First-principles data

1. rutile GeO2 (P42/mnm) with H on 2.08% of the O sites (1.5×10²¹ cm⁻³), periodic array of neutral dopants, at the undoped r2SCAN lattice, no spin-orbit coupling: TASK on r2SCAN geometries (remark: not checked against measurements; one dopant per cell can't show mixed charge states; dopant states pin the Fermi level, so the carrier count is an estimate) ratio of free-electron concentration to dopant concentration 0.36